Simulation summary

r2SCAN+U run on Mn2Fe3WP6O24 (space group R3) finished: mean Bader charge (Mn) = 1.64 e, mean Bader charge (Fe) = 2.07 e, mean Bader charge (W) = 3.00 e, mean Bader charge (P) = 3.90 e, mean Bader charge (O) = -1.50 e